Calculated properties

When the tantalum interstitial in monoclinic hafnium oxide (net spin 1 μB at charge +4 and 0 μB at charge +3) is calculated with r2SCAN (remark: the spin is unsure; the host also self-traps holes; such values missed their lab check), the emission width at 0 K (hole capture at charge +3) is 0.47 eV. We ran HSE06 on the iron interstitial in 4H-silicon carbide (net spin 3 μB at charge +1 and 2 μB at charge 0, in a metastable form at charge 0) (remark: such values missed their lab check) and found that its emission width at 0 K (electron capture at charge +1) is 0.33 eV and its emission width at 0 K (hole capture at charge 0) is 0.40 eV. When a nitrogen interstitial in beta-silicon nitride (#176) (net spin 1 μB at charge 0 and 0 μB at charge -1, in a metastable form at charge 0) is calculated with HSE06 (remark: such values missed their lab check), the emission width at 0 K (electron capture at charge 0) is 0.68 eV. We ran DD-r2SCAN on ruthenium replacing gallium in gallium nitride (net spin 1 μB at charge +2 and 0 μB at charge +1) (remark: such values missed their lab check) and found that its emission width at 0 K (electron capture at charge +2) is 0.42 eV. We ran HISS on the antimony–vacancy pair (E center) (Sb_Ge–V_Ge) in germanium (net spin 1 μB at charge 0 and 2 μB at charge -1) (remark: the spin is unsure; such values missed their lab check) and found that its emission width at 0 K (electron capture at charge 0) is 0.07 eV. When carbon replacing nitrogen in aluminum nitride (net spin 0 μB at charge +5 and 1 μB at charge +4, in a metastable form at charge +4) is calculated with DD-r2SCAN (remark: it has rearranged away from the named sites; an unsure charge correction; such values missed their lab check), the emission width at 0 K (electron capture at charge +5) is 0.49 eV. We ran r2SCAN on a carbon–zinc defect pair (C_Si–Zn_Si) in silicon (net spin 1 μB at charge -1 and 0 μB at charge -2) (remark: such values missed their lab check) and found that its emission width at 0 K (electron capture at charge -1) is 0.13 eV and its emission width at 0 K (hole capture at charge -2) is 0.06 eV.